When V_O in a-In-Ga-O (In:Ga = 1:2) (E_F − E_CBM = 0, Δμ = 0 with respect to ½O2) is calculated with HISS (remark: a learned potential made the glass; not checked against measurements), the sample-to-sample standard deviation of the sum of the lowest formation energy and the long-range migration barrier, charge state +2 is 0.24 eV.